DFT results

We ran r2SCAN+rVV10 on SnH2F4 (space group Cc) and found that its electrons per atom (filled shells, Sn 5s) is 1.8, its band centre from the valence band top (filled shells, Sn 5s) is -2.57 eV, its electrons per atom (filled shells, Sn 5p) is 0.8, its band centre from the valence band top (filled shells, Sn 5p) is -3.23 eV, its electrons per atom (filled shells, H 1s) is 0.3 and its band centre from the valence band top (filled shells, H 1s) is -7.62 eV.

We ran r2SCAN on rhombohedral Al4Co2Mn (space group R-3m, #166) and found that its bulk modulus is 145 GPa.

When the 121Sb Mössbauer spectrum of SrAu2Sb2 (space group P4/nmm) is calculated with r2SCAN+rVV10, the mean isomer shift against InSb is -0.75 mm/s.

We ran r2SCAN on rhombohedral OsCd3Na3O8 (space group R-3m, #166) and found that its states at the Fermi level is 0.32 per eV per atom.